Calculated properties

formula & symmetry & system & theory & remark & net moment [μB/atom] \\
\hline
HfFe4Pt & F-43m & ferromagnetic alignment & HSE06 & - & 1.75 \\
β-O & R-3m & - & TM & - & 1.00 \\
WMo2Co & R-3m & - & AM05 & - & 0.24 \\
KNiGaF6 & P312 & ferromagnetic alignment & mBEEF & - & 0.22 \\
Pd2CoIn & P4/mmm & - & r2SCAN+SOC & - & 0.49 \\
Fe5Ni6Al & Immm & uniaxial [001] strain of +1.5%, laterally clamped & r²SCAN & - & 1.45 \\
NbCoPb & P-62m & - & OFR2 & - & 0.21 \\
Dy2O3 & P-3m1 & - & HSE06 & - & 2.00 \\
Mn2FeNi9 & P-3m1 & - & HSE06 & - & 1.44 \\
Zr2CrMnCo2 & Cmcm & ε_biax = -1.5% in the (100) plane & HSEsol & - & 0.83 \\
Fe3Pd4 & C2/m & - & GGA-PBEsol & - & 1.42 \\
LiSmPd2P2 & P-3m1 & with the lattice vectors of LiSmCu2P2 & GGA-PBEsol & - & 0.92 \\
NiMoCl6 & R-3 & - & PBEsol+SOC & - & 0.00 \\
TaWCo4Al2 & P4/mmm & - & LDA & - & 0.38 \\
Er3GaO & Pm-3m & - & PBEsol+SOC & - & 1.36 \\
Ni7Zn3 & C2/m & - & BEEF-vdW & - & 0.18 \\
CoNi5In2 & I4/mmm & - & GGA-PBEsol & - & 0.33 \\
NiAlCl6 & C2/m & +4.5% biaxial strain in the (100) plane & HSEsol & - & 0.12 \\
SrCoPdO6 & P-31m & [0001] axis strained uniaxially by -2% & optPBE-vdW & doubtful: a missing or small moment may come from starting with too little spin, or none & 0.22 \\
CsNiRhCl6 & P-31m & under +1.5% shear between [11-20] and [1-100] & HSE06 & - & 0.22 \\
FePtB2 & Amm2 & - & r2SCAN+rVV10 & - & 0.39 \\
Mn2RuAuSb2 & P-4m2 & [110] axis strained uniaxially by +3% & r²SCAN & - & 1.29 \\
MnFe3Co2Ni2 & Amm2 & at 15 gigapascals & GGA-PBEsol & - & 1.03 \\
Ta3Nb2Fe & Cmmm & FM & r²SCAN & - & 0.08 \\
Pu2Pd2In & P4/mbm & - & HSE06 & not the ground state & 2.12 \\
U3ReO12 & Im-3m & - & HSE06 & - & 0.06 \\
Ru2CoNi2Al3 & R3m & - & r²SCAN & - & 0.36 \\
Co2InAg3Cu4 & Amm2 & - & mTASK & - & 0.40 \\
Mn2Co3Pt4Ni3 & P2/m & +4.5% biaxial strain in the (001) plane & r²SCAN & - & 1.43 \\
LaCo2SiN & Cmcm & with the lattice vectors of LaMn2SiN & HSE06 & - & 0.86 \\
Pd2NiIn & P4/mmm & on the lattice of Pd2AuIn & r2SCAN+SOC & - & 0.19 \\
Mg2CuAs2O8 & P-1 & - & MS-B86bl & - & 0.08 \\